r2SCAN gives Nb$_{6}$Mo$_{5}$Ru (Immm) an elongation of the equilibrium crystal habit of 1, an ECS flatness of 1.01, a mean specific surface energy of the Wulff polyhedron of 2.89 J m⁻², a formation energy of a 5 nm nanoparticle of 0.182 eV/atom and a Wadell sphericity of the Wulff polyhedron of 0.96. r²SCAN+rVV10 gives rock-salt ScBi (Fm$\bar{3}$m) an elongation of the equilibrium crystal habit of 1, an ECS flatness of 1, a percentage area of the main crystallographic form in the equilibrium habit of 100 %, a mean specific surface energy of the Wulff polyhedron of 0.684 J m⁻², a formation energy of a 5 nm nanoparticle of -0.687 eV/atom and a Wadell sphericity of the Wulff polyhedron of 0.81. r2SCAN predicts that Ti$_{2}$Ta$_{3}$W (P$\bar{1}$) has an elongation of the equilibrium crystal habit of 1, an ECS flatness of 1.02, a percentage area of the main crystallographic form in the equilibrium habit of 10 %, a mean specific surface energy of the Wulff polyhedron of 2.54 J m⁻², a formation energy of a 5 nm nanoparticle of 0.337 eV/atom and a Wadell sphericity of the Wulff polyhedron of 0.95. r2SCAN gives gamma-Ti$_{3}$O$_{5}$ an elongation of the equilibrium crystal habit of 1.08, a percentage area of the main crystallographic form in the equilibrium habit of 24 %, a mean specific surface energy of the Wulff polyhedron of 1.255 J m⁻², a formation energy of a 5 nm nanoparticle of -3.119 eV/atom and a Wadell sphericity of the Wulff polyhedron of 0.94. r2SCAN predicts that Ca4PdCu3 (Pmm2) has an elongation of the equilibrium crystal habit of 1.02, an ECS flatness of 1.4, a percentage area of the main crystallographic form in the equilibrium habit of 45 %, a mean specific surface energy of the Wulff polyhedron of 0.69 J m⁻², a formation energy of a 5 nm nanoparticle of -0.129 eV/atom and a Wadell sphericity of the Wulff polyhedron of 0.89. r2SCAN predicts that Ti$_{2}$Mo$_{4}$Si$_{5}$ (Ibam) has an elongation of the equilibrium crystal habit of 1.06, an ECS flatness of 1.069, a percentage area of the main crystallographic form in the equilibrium habit of 20 %, a mean specific surface energy of the Wulff polyhedron of 2.25 J m⁻², a formation energy of a 5 nm nanoparticle of -0.322 eV/atom and a Wadell sphericity of the Wulff polyhedron of 0.97. r2SCAN predicts that HfZr2N3 (P-3m1) has an elongation of the equilibrium crystal habit of 1, an ECS flatness of 1, a percentage area of the main crystallographic form in the equilibrium habit of 95.8 %, a mean specific surface energy of the Wulff polyhedron of 1.62 J m⁻², a formation energy of a 5 nm nanoparticle of -1.748 eV/atom and a Wadell sphericity of the Wulff polyhedron of 0.81. r²SCAN+rVV10 predicts that L21 ScAg$_{2}$In has an elongation of the equilibrium crystal habit of 1, an ECS flatness of 1, a mean specific surface energy of the Wulff polyhedron of 1.462 J m⁻², a formation energy of a 5 nm nanoparticle of -0.137 eV/atom and a Wadell sphericity of the Wulff polyhedron of 0.98. r2SCAN gives Sc$_{6}$Ni$_{2}$Pd (Immm) an elongation of the equilibrium crystal habit of 1.01, an ECS flatness of 1.035, a percentage area of the main crystallographic form in the equilibrium habit of 25 %, a mean specific surface energy of the Wulff polyhedron of 1.38 J m⁻², a formation energy of a 5 nm nanoparticle of -0.218 eV/atom and a Wadell sphericity of the Wulff polyhedron of 0.96. r²SCAN+rVV10 predicts that Ga$_{4}$GeSb$_{2}$Te (I$\bar{4}$2m) has an elongation of the equilibrium crystal habit of 1.054, an ECS flatness of 1, a percentage area of the main crystallographic form in the equilibrium habit of 47 %, a mean specific surface energy of the Wulff polyhedron of 0.73 J m⁻², a formation energy of a 5 nm nanoparticle of -0.052 eV/atom and a Wadell sphericity of the Wulff polyhedron of 0.94. r2SCAN gives HfSe (P-6m2) an elongation of the equilibrium crystal habit of 1, an ECS flatness of 1.14, a percentage area of the main crystallographic form in the equilibrium habit of 45 %, a mean specific surface energy of the Wulff polyhedron of 1.485 J m⁻², a formation energy of a 5 nm nanoparticle of -1.107 eV/atom and a Wadell sphericity of the Wulff polyhedron of 0.96. r²SCAN+rVV10 gives Sc$_{3}$SnTe$_{2}$ (Immm) an elongation of the equilibrium crystal habit of 1.02, an ECS flatness of 1.074, a mean specific surface energy of the Wulff polyhedron of 0.69 J m⁻², a formation energy of a 5 nm nanoparticle of -0.998 eV/atom and a Wadell sphericity of the Wulff polyhedron of 0.83. r2SCAN predicts that LaScSi (I4/mmm) has an elongation of the equilibrium crystal habit of 1, an ECS flatness of 1.65, a percentage area of the main crystallographic form in the equilibrium habit of 41 %, a mean specific surface energy of the Wulff polyhedron of 0.92 J m⁻², a formation energy of a 5 nm nanoparticle of -0.497 eV/atom and a Wadell sphericity of the Wulff polyhedron of 0.88. r2SCAN predicts that delafossite AgInO$_{2}$ (R$\bar{3}$m) has an elongation of the equilibrium crystal habit of 1.52, an ECS flatness of 1, a percentage area of the main crystallographic form in the equilibrium habit of 74.5 %, a mean specific surface energy of the Wulff polyhedron of 0.87 J m⁻² and a Wadell sphericity of the Wulff polyhedron of 0.85. r²SCAN+U predicts that BaCuO2(O2) (P-1) has an elongation of the equilibrium crystal habit of 1.183, an ECS flatness of 1.39, a percentage area of the main crystallographic form in the equilibrium habit of 35 %, a mean specific surface energy of the Wulff polyhedron of 0.37 J m⁻², a formation energy of a 5 nm nanoparticle of -1.273 eV/atom and a Wadell sphericity of the Wulff polyhedron of 0.82. r2SCAN gives HfCr$_{2}$ (Fd$\bar{3}$m) an elongation of the equilibrium crystal habit of 1, an ECS flatness of 1, a mean specific surface energy of the Wulff polyhedron of 2.18 J m⁻², a formation energy of a 5 nm nanoparticle of 0.347 eV/atom and a Wadell sphericity of the Wulff polyhedron of 0.98.